Computed values

TiBr4 adsorbed on Al-terminated γ-TiAl(110) precovered with 3.7 CH3CH(CH2)CH3 per nm², 1.37 nm² surface supercell; RPBE//rev-vdW-DF2 (remark: the same calculation in rev-vdW-DF2 missed its lab check on clean surfaces; the surface itself rearranges; may include the slab's own magnetism; the program warned about an electronic state; an adsorbed state may be short-lived; may include a further rebuilding of the surface; it binds differently on the clean surface); adsorption energy difference from the bare surface (positive if weaker) 1.32 eV
H adatom on Ru(0001) precovered with 1.9 hexafluoroacetylacetonate per nm², 1.59 nm² cell, hfac: hexafluoroacetylacetonate; optB88-vdW//rev-vdW-DF2 (remark: the same calculation in rev-vdW-DF2 missed its lab check on clean surfaces; the clean surface's cell may differ in width); adsorption energy difference from the bare surface (positive if weaker) -0.04 eV
SiH3CH3 on Si-terminated NbSi2(10-12) with 5.2 I atoms per nm² preadsorbed, 1.53 nm² surface supercell; rev-vdW-DF2 (remark: this method missed its lab check on clean surfaces; the surface itself rearranges; an adsorbed state may be short-lived; it binds differently on the clean surface); adsorption energy difference from the bare surface (positive if weaker) 0.44 eV
SiH3N(CH3)2 on Si-terminated TaSi2(10-12) with 7.9 Br atoms per nm² preadsorbed, 1.53 nm² surface supercell; r2SCAN+rVV10//rev-vdW-DF2 (remark: the same calculation in rev-vdW-DF2 missed its lab check on clean surfaces; the surface itself rearranges; an adsorbed state may be short-lived; it may split as it lands; the layer has a lower arrangement that the search missed; may include a further rebuilding of the surface; it binds differently on the clean surface); adsorption energy difference from the bare surface (positive if weaker) 1.41 eV
Ru(C6H6)(chd) adsorbed on Al-terminated RuAl(100) precovered with 16.1 H per nm², 1.61 nm² cell, chd: 1,3-cyclohexadiene; optB88-vdW//rev-vdW-DF2 (remark: the same calculation in rev-vdW-DF2 missed its lab check on clean surfaces; it binds differently on the clean surface); adsorption energy difference from the bare surface (positive if weaker) -0.96 eV
MoCl5 adsorbed on Mo(110) precovered with 14.3 Al per nm², 1.12 nm² cell; optB88-vdW//rev-vdW-DF2 (remark: the same calculation in rev-vdW-DF2 missed its lab check on clean surfaces; it may split as it lands; an adsorbed state may be short-lived); adsorption energy difference from the bare surface (positive if weaker) 1.92 eV
Ir(CH2CHCHCH2)Cp adsorbed on Ir(111) precovered with 5.6 NH per nm², 1.61 nm² surface supercell; RPBE//rev-vdW-DF2 (remark: the same calculation in rev-vdW-DF2 missed its lab check on clean surfaces; the layer has a lower arrangement that the search missed; the search may have missed a lower arrangement of the layer; it binds differently on the clean surface); adsorption energy difference from the bare surface (positive if weaker) -0.18 eV
H2* on Al/Rh-terminated RhAl(110) precovered with 15.8 Al*/nm², 1.01 nm² surface supercell; optB88-vdW//rev-vdW-DF2 (remark: the same calculation in rev-vdW-DF2 missed its lab check on clean surfaces; it may split as it lands; it binds differently on the clean surface); adsorption energy difference from the bare surface (positive if weaker) 0.35 eV
SiH3N(CH3)2 on Si-terminated Mo3Si(110) with 14.8 F atoms per nm² preadsorbed, 1.35 nm² surface supercell; r2SCAN+rVV10//rev-vdW-DF2 (remark: the same calculation in rev-vdW-DF2 missed its lab check on clean surfaces; the surface itself rearranges; the layer rearranges into a lower form than its reference; an adsorbed state may be short-lived; it may split as it lands; may include a further rebuilding of the surface; it binds differently on the clean surface); adsorption energy difference from the bare surface (positive if weaker) 1.79 eV
SiH3CH3 surface species on the silicon termination of C54-TiSi2(111) with CH3CH(CH3)O preadsorbed at an areal density of 4.4 nm⁻², 1.36 nm² surface supercell; RPBE//rev-vdW-DF2 (remark: the same calculation in rev-vdW-DF2 missed its lab check on clean surfaces; the surface itself rearranges; the layer rearranges into a lower form than its reference; an adsorbed state may be short-lived; the search may have missed a lower arrangement of the layer; it binds differently on the clean surface); adsorption energy difference from the bare surface (positive if weaker) -0.08 eV
H atom adsorbed on Rh(211) precovered with 2.2 methylcyclopentadienyl (MeCp) groups per nm², 1.78 nm² surface supercell; r2SCAN+rVV10//rev-vdW-DF2 (remark: the same calculation in rev-vdW-DF2 missed its lab check on clean surfaces; the slab's lower magnetic state isn't used; the clean surface's cell may differ in width); adsorption energy difference from the bare surface (positive if weaker) 0.07 eV
SiH3SiH2SiH2 adsorbed on Si-terminated tetragonal MoSi2(112) precovered with 3.6 (Cp) per nm², 1.65 nm² cell; r2SCAN+rVV10//rev-vdW-DF2 (remark: the same calculation in rev-vdW-DF2 missed its lab check on clean surfaces; the layer rearranges into a higher form than its reference, and a lower one may exist; the search may have missed a lower arrangement of the layer; the clean surface's cell may differ in width); adsorption energy difference from the bare surface (positive if weaker) 0.98 eV
Si3H8 surface species on the mixed Co–Si termination of CoSi(100) with cyclopentadienyl (Cp) preadsorbed at an areal density of 1.9 nm⁻², 1.56 nm² surface supercell; rev-vdW-DF2 (remark: this method missed its lab check on clean surfaces; an adsorbate has partly split; an adsorbed state may be short-lived; it may split as it lands; the clean surface's cell may differ in width); adsorption energy difference from the bare surface (positive if weaker) 0.35 eV
AlH(CH3)2 adsorbed on the Cl-precovered Al-terminated θ-CuAl2(001) surface (9.6 Cl atoms/nm²), 1.46 nm² surface supercell; rev-vdW-DF2 (remark: this method missed its lab check on clean surfaces; the surface itself rearranges; the layer rearranges into a higher form than its reference, and a lower one may exist; the layer has a lower arrangement that the search missed; may include a further rebuilding of the surface; it binds differently on the clean surface); adsorption energy difference from the bare surface (positive if weaker) 0.33 eV
H2* on Al/Sc-terminated Al3Sc(111) precovered with 8.6 CH3/nm², 1.16 nm² surface supercell; RPBE//rev-vdW-DF2 (remark: the same calculation in rev-vdW-DF2 missed its lab check on clean surfaces; it binds differently on the clean surface); adsorption energy difference from the bare surface (positive if weaker) 0.11 eV
Si3H8 on Si-terminated CoSi2(111) with 5.4 Co atoms per nm² preadsorbed, 1.12 nm² surface supercell; RPBE//rev-vdW-DF2 (remark: the same calculation in rev-vdW-DF2 missed its lab check on clean surfaces; a pose with a barely broken bond is lower; an adsorbed state may be short-lived; it may split as it lands; it binds differently on the clean surface); adsorption energy difference from the bare surface (positive if weaker) -2.10 eV
Al(CH3)3 on Al-terminated Al3Ta(110) with 8.6 Cl atoms per nm² preadsorbed, 1.4 nm² surface supercell; r2SCAN+rVV10//rev-vdW-DF2 (remark: the same calculation in rev-vdW-DF2 missed its lab check on clean surfaces; the surface itself rearranges; the layer rearranges into a lower form than its reference; an adsorbed state may be short-lived; the layer has a lower arrangement that the search missed; may include a further rebuilding of the surface; it binds differently on the clean surface); adsorption energy difference from the bare surface (positive if weaker) 0.82 eV
AlH3(N(CH3)3) adsorbed on Al/Ni-terminated NiAl(110) precovered with 0.6 iPr-amd per nm², 1.64 nm² cell, iPr-amd: N,N'-diisopropylacetamidinate; optB88-vdW//rev-vdW-DF2 (remark: the same calculation in rev-vdW-DF2 missed its lab check on clean surfaces; the clean surface's cell may differ in width); adsorption energy difference from the bare surface (positive if weaker) 0.00 eV
HCl on nickel-terminated δ-Ni2Si(100) (axes b < a < c) with a pre-existing SiCl coverage of 9.6 per nm², 1.05 nm² surface supercell; rev-vdW-DF2 (remark: this method missed its lab check on clean surfaces; an adsorbed state may be short-lived; it binds differently on the clean surface); adsorption energy difference from the bare surface (positive if weaker) 0.29 eV
SiCl4 adsorbed on silicon-terminated PtSi(011) (lattice axes b < a < c) with a precoverage of 17.7 Pt per nm², 1.58 nm² surface supercell; rev-vdW-DF2 (remark: this method missed its lab check on clean surfaces; it binds differently on the clean surface); adsorption energy difference from the bare surface (positive if weaker) -0.23 eV
Ni(dmap)2 adsorbed on Ni/Si-terminated NiSi(111) precovered with 2.6 H per nm², 1.54 nm² cell, dmap: 1-dimethylamino-2-propoxide; RPBE//rev-vdW-DF2 (remark: the same calculation in rev-vdW-DF2 missed its lab check on clean surfaces; an adsorbed state may be short-lived); adsorption energy difference from the bare surface (positive if weaker) 0.85 eV